Ca₃Au₄Al₇ (C2/m, monoclinic) by r²SCAN → mean Bader charge (Ca) 1.38 e, mean Bader charge (Au) -2.83 e, mean Bader charge (Al) 1.02 e
Rb₂KU₂O₇ (Cmcm, orthorhombic) by r²SCAN+U → mean Bader charge (Rb) 0.86 e, mean Bader charge (K) 0.85 e, mean Bader charge (U) 2.91 e, mean Bader charge (O) -1.20 e
PuMo₂Si₂C (P4/mmm, tetragonal) by r²SCAN → mean Bader charge (Pu) 1.44 e, mean Bader charge (Mo) 0.60 e, mean Bader charge (Si) -0.59 e, mean Bader charge (C) -1.46 e
V3IrPt2 (Imma) by r²SCAN → mean Bader charge (V) 1.15 e, mean Bader charge (Ir) -1.17 e, mean Bader charge (Pt) -1.14 e